Simulation summary

Compound & Symmetry & Functional & Energy separation ΔE to the next valence band [eV] \\
\hline
AuBiSe2 & #166 & r2SCAN+rVV10 & 0.71 \\
BaFr2P2O6 & #166 & DFT-r2SCAN & 0.53 \\